As on Ga's site near the interface of Al2O3 on As-terminated In0.5Ga0.5As(001), 2.2 Å into the In0.5Ga0.5As from interface 2, the lower As-terminated (001) face of In0.5Ga0.5As against Al2O3, at a site bonded to 4 As by r2SCAN meta-GGA (remark: one site in one model; shallow levels aren't counted) => equilibrium trap charge state with the Fermi level at Ev of In₀.₅Ga₀.₅As 1 e, thermodynamically stable charge state at EF = E_CBM in In₀.₅Ga₀.₅As 0.00 e